{"formula": "tetragonal In₃Te", "sg": "P4/mmm, tetragonal", "xc": "r2SCAN+rVV10", "mean Bader charge (In) [e]": 0.25, "mean Bader charge (Te) [e]": -0.76}
{"formula": "Ti4InSnC2", "sg": "P-6m2", "xc": "DFT-r2SCAN", "calculated band gap with spin-orbit coupling [eV]": 0.00}
{"formula": "LiMnO(AsO4)", "sg": "P-1", "xc": "r2SCAN+U", "elastic constant (C24) [GPa]": 16.4, "elastic constant (C25) [GPa]": 1.6, "elastic constant (C26) [GPa]": -43.1, "elastic constant (C34) [GPa]": -21.0, "elastic constant (C35) [GPa]": -3.7, "elastic constant (C36) [GPa]": -11.7}
{"formula": "trigonal UZr₂Se₆", "sg": "P3̄1m, trigonal", "xc": "r2SCAN+rVV10", "electrons per atom (filled shells, U 6d)": 2.5, "electrons per atom (filled shells, U 5f)": 2.9, "band centre from the valence band top (filled shells, U 5f) [eV]": -1.04, "electrons per atom (filled shells, Zr 4d)": 2.6, "electrons per atom (filled shells, Se 4p)": 4.4, "band centre from the valence band top (filled shells, Se 4p) [eV]": -2.89}